Calculated properties

[GGA-PBEsol] oxygen grain boundary diffusion in fcc iridium at the Σ9 (114)[1-10] symmetric tilt GB (remark: the same calculation in r2SCAN missed its lab check): E(substitutional O) − E(most stable O state there) = 0.00 eV, energy of the O interstitial relative to the lowest-energy O configuration there = 0.15 eV
[r²SCAN] amorphous In-Ga oxide (In:Ga = 2:1), O atom (bonded to 2 In and 2 Ga; 2.91 Å from the defect) at interstitial H (charge +1; as a hydroxyl; nearest metals In at 2.5 Å, In at 2.6 Å, In at 2.8 Å, Ga at 2.9 Å and In at 3.0 Å) (remark: not checked against measurements; a learned potential made the glass; includes a lasting rearrangement of the glass; without the cell's charged background, about 0.2 eV higher per unit of positive charge; with the core hole its sign may differ): initial-state O 1s binding energy relative to the average for oxygen in the defect-free film = 0.46 eV, ΔEB(O 1s, initial state) with respect to the same site in the defect-free cell = 0.07 eV
[r2SCAN on HSE06 geometries] HfZrO4 (Pc), nearest-neighbor La_Hf–V_O pair, polar orthorhombic phase, Hf and Zr in alternate (001) planes, charge -2, spin 1/2, on the O site with 2 Hf and 1 Zr at a mean 2.11 Å, about C1 symmetry, nucleus: O with 2 Hf at 2.12 to 2.23 Å and 2 Zr at 2.17 to 2.19 Å, 2.19 Å from the atom with the most spin: e²qQ/h for ¹⁷O = 1.00 MHz, site spin magnetisation (Voronoi-cell integration) = 0.055 electrons
[HSE06 on r2SCAN geometries] In-Zn-O in the amorphous phase (In:Zn at. ratio 5:1), O atom (bonded to 2 In and 2 Zn; 2.64 Å from the defect) at interstitial H (charge +1; as a hydroxyl; nearest metals Zn at 2.3 Å, Zn at 2.3 Å, In at 2.5 Å, In at 2.6 Å and In at 2.7 Å) (remark: such values missed their lab check; a learned potential made the glass): oxygen-17 quadrupolar coupling C_Q = -1.00 MHz
[r2SCAN ΔSCF on r2SCAN+rVV10 geometries] bare θ-TaN(0001), ending in Ta, C atom (in C6MoO6; bonded to O and Mo, and to 3 Ta of the surface; one of 4 alike) of reacted Mo(CO)6 (split into C5MoO5 (on Ta) and CO (on Ta)), adsorbed at a surface density of 1.12 × 10¹⁴ per cm² (remark: its lab check passed, but had no case like this; the surface is metastable, as it has a lower form; other products may be lower): C 1s core-level binding energy relative to EF (calibrated against one experimental peak) = 284.43 eV
[HISS] zinc blende SiGe (F-43m), Cu_Si, atomically ordered alloy, net magnetization 1 μB/cell (q = -2), 0 μB/cell (q = -3) (remark: such values missed their lab check): vertical optical transition energy for electron ionization at q = -3 = 0.27 eV, vertical transition energy for radiative hole capture, initial charge state -3 = 1.09 eV, vertical optical transition energy for hole ionization at q = -2 = 1.34 eV
[DD-PBE0 on HSE06 geometries] zircon-type HfSiO4, nearest-neighbor Si_Hf–Y_Hf pair, charge 0, spin 1/2, about Cs symmetry, nucleus: Hf with 8 O at 2.11 to 2.29 Å, 4.64 Å from the atom with the most spin (remark: a lower, rearranged state exists): site spin magnetisation (Voronoi-cell integration) = 0.000 electrons
[r2SCAN on r2SCAN+rVV10 geometries] clean (-111) face of ZrO2 in the monoclinic phase, Zr atom (bonded to 3 N, H and 5 C, and to O of the surface) of intact adsorbed ZrCp(NMe2)3, adsorbed at a surface density of 0.75 × 10¹⁴ per cm²: Q_Bader of Zr (ground state) = 2.35 e, atoms-in-molecules (AIM) charge on Zr with the core vacancy present and its charge counted = 2.19 e, screening electrons gained by the adsorbate with the core hole (Bader count, which overstates charge transfer) = 0.29